First-principles data

## D023 zirconium trialuminide
DFT-PBEsol results
unit-cell parameter a: 3.983 angstrom
c-axis length: 17.17 angstrom
calculated density: 4.199 g/cm³
nearest-neighbor distance averaged over all atoms: 2.817 angstrom
minimum nearest-neighbour distance: 2.816 angstrom
experiment: a = 4.01, c = 17.29 Å (ZrAl3 type (D0_23)), density 4.1 g/cm³ (tetragonal)

## Cd2HgSeTe2 (P3m1), neutral Te vacancy (next to 3 Cd and 1 Hg), 24-atom cell, from the pure elements
DFT-PBEsol results
remark: doubtful
formation enthalpy: 1.7 eV

## AgNiIn (I4mm, no. 107)
RPBE results
ΔEf: 0.1 eV atom⁻¹

## 2H-molybdenum(IV) sulfide, As on the S site (As_S), (0001)-oriented, in-plane biaxial strain of +1.5%, 1 of 16 sites doped
PBE+D2 results
remark: doubtful: it includes the strain energy of another functional's geometry
ΔE_sub: 1.9 eV

## TiPN3 (Amm2)
DFT-PBE results
unit-cell parameter a: 2.837 angstrom
b-axis lattice constant: 5.342 angstrom
c-axis length: 8.582 angstrom

## Mg2SSe (P3m1, no. 156), Bi on the S site (Bi_S) (site 1 of 2), site fraction 1/8
DFT-r2SCAN results
total magnetic moment per cell: 1.003 μ_B
largest atomic spin magnetic moment: 0.351 μ_B

## ZrGeS3Se (P3m1, no. 156)
PBE+D3(BJ) results
D(E) averaged from about 0.4 eV below to about 0.4 eV above EF: 0.135 states/eV per atom

## Pb3Cd2Te5 (C2/m)
DFT-PBE results
lowest q = 0 optical phonon frequency ν_opt (minus sign if imaginary): 10.62 cm⁻¹

## GaAlO3 (Cm, no. 8), neutral vacancy on the Al sublattice (V_Al) (6-fold site), 30 atoms per supercell, pure elements as reference
MACE-MPA-0 (machine-learned potential) results
formation enthalpy: 12.6 eV

## Ag4WO4 (I4/mmm)
DFT-r2SCAN results
mean atomic volume: 14 Å^3/atom

## Fe2Ni (P-3m1), (0001) surface, 12.1 Å film
DFT (LDA) results
total magnetic moment per atom: 2.0 μ_B/atom

## Pd3P2S8 (palladium thiophosphate) (P-3m1, no. 164)
DFT-r2SCAN results
direction-averaged hole mass mh (harmonic mean): 1.233 m₀

## HfTiSe2Te2 (P3m1, no. 156), neutral Ti on the Te site (Ti_Te) (next to 3 Ti), 24 atoms/cell
DFT (LDA) results
D(E) averaged from about 0.4 eV below to about 0.4 eV above EF: 0.693 states/eV per atom

## TiNiGe (Pnma, no. 62), (001) slab, t_film = 14.1 Å
BLYP results
remark: doubtful: it includes the strain energy of another functional's geometry
surface energy γ: 1.7 J m⁻²

## Sb2AsPO8, sheet
DFT-PBEsol results
remark: doubtful
EA: 3.2 eV

## Th3B2C3 (P2/m), (110) surface, 5.2 Å film
DFT-PBEsol results
work function Φ: 2.4 eV

## GeSb2Se2Te2 (R3m, no. 160), neutral vacancy on the Sb sublattice (V_Sb) (next to 6 Se), 28 atoms per supercell, pure elements as reference
DFT (LDA) results
remark: doubtful: it includes the strain energy of another functional's geometry
formation enthalpy: 1.6 eV

## AlB2-type vanadium diboride (P6/mmm, no. 191), (11-20) slab, t_film = 9.0 Å
DFT (LDA) results
D(E) averaged from about 0.2 eV below to about 0.2 eV above EF: 0.445 states/eV per atom

## corundum-type gallia, (0001) slab, t_film = 9.1 Å
DFT (LDA) results
calculated direct band gap: 2.617 eV
experiment: bulk Ga2O3 (α (corundum), R-3c): smallest direct gap 5.3 eV

## PtSnS (P213, no. 198)
DFT-PBEsol results
ΔEf: -0.6 eV atom⁻¹

## Al2SeS, two-dimensional structure
DFT-PBEsol results
ionization energy: 6.0 eV

## α-Sr2CrO4 (I4/mmm, no. 139), (001) slab, t_film = 6.3 Å
DFT-PBE results
D(E) averaged from about 0.2 eV below to about 0.2 eV above EF: 0.416 states/eV per atom
electron spin polarization in an energy window around EF: 98.14 %
largest atomic spin magnetic moment: 1.715 μ_B

## NiPtO4 (P2/m, no. 10), two-dimensional structure, 2-layer
DFT-PBE results
ionization energy: 7.3 eV

## PbSiGe2 (R3m), (11-20) surface, 6.2 Å film
PET-MAD-S 1.6 (machine-learned potential) results
surface energy γ: 0.7 J m⁻²

## Ti8N5 (P-4m2, no. 115), F on the N site (F_N) (site 2 of 4), site fraction 1/10
DFT-PBEsol results
D(E) averaged from about 0.4 eV below to about 0.4 eV above EF: 0.607 states/eV per atom

## WTi7N8 (P-3m1, no. 164)
DFT-r2SCAN results
D(E) averaged from about 0.4 eV below to about 0.4 eV above EF: 0.514 states/eV per atom

## Al3InN4 (Pm-3m, no. 221)
HSE06@PBE results
calculated largest Eg near the Fermi energy: 3.343 eV
calculated energy gap between occupied and unoccupied states: 3.343 eV

## ZrSSe (C2/m, no. 12), two-dimensional structure, 1L
DFT (LDA) results
remark: doubtful: the k-points may have missed a band edge, or a crossing of bands
electron effective mass m*: 0.44 m₀

## Sr3Zr2NbO9 (P-3m1, no. 164)
DFT-r2SCAN results
remark: doubtful: the cell and its end members may not have kept one structure
energy of mixing ΔE_mix (reference states: SrNbO3 and SrZrO3, both in space group Pm-3m): 21.37 meV per atom

## InAlN2 (P3m1, no. 156), neutral vacancy on the N sublattice (V_N) (next to 3 Al and 1 In), 36 atoms/cell
DFT-PBE results
remark: doubtful
total magnetic moment per cell: 0.481 μ_B
largest atomic spin magnetic moment: 0.053 μ_B

## TiHfCN (P4/mmm, no. 123), (110) slab, t_film = 9.0 Å
RPBE results
work function Φ: 3.0 eV

## ScBAs2 (Cm), neutral O interstitial, 36-atom cell, from the pure elements
DFT-r2SCAN results
remark: doubtful: it includes the strain energy of another functional's geometry
formation enthalpy: -2.9 eV